- surface-bound C6H6 on the (321) facet of molybdenum, 1.67 nm² of surface per periodic cell: optB88-vdW//rev-vdW-DF2 (remark: not checked against measurements) average adsorption energy per adsorbate at a coverage of 0.6 nm⁻² (negative if bound) -2.28 eV, average adsorption energy per adsorbate at a coverage of 1.2 nm⁻² (negative if bound) -2.26 eV, average adsorption energy per adsorbate at a coverage of 1.8 nm⁻² (negative if bound) -2.25 eV, average adsorption energy per adsorbate at a coverage of 2.4 nm⁻² (negative if bound) -2.12 eV
- an adlayer of N(CH3)3 on Rh(111), 1.01 nm² cell: rev-vdW-DF2 average adsorption energy per adsorbate at a coverage of 1.0 nm⁻² (negative if bound) -1.33 eV, average adsorption energy per adsorbate at a coverage of 2.0 nm⁻² (negative if bound) -1.13 eV, average adsorption energy per adsorbate at a coverage of 3.0 nm⁻² (negative if bound) -0.96 eV
- surface-bound AlCl on the (0001) facet of ruthenium, 1.02 nm² of surface per periodic cell: optB88-vdW//rev-vdW-DF2 (remark: not checked against measurements; at best metastable in rev-vdW-DF2) average adsorption energy per adsorbate at a coverage of 11.8 nm⁻² (negative if bound) -2.80 eV
- surface-bound CH3 on the (111) facet of iridium, 1.03 nm² of surface per periodic cell: rev-vdW-DF2 (remark: the surface itself rearranges; a forced packing, past saturation) average adsorption energy per adsorbate at a coverage of 12.6 nm⁻² (negative if bound) -1.28 eV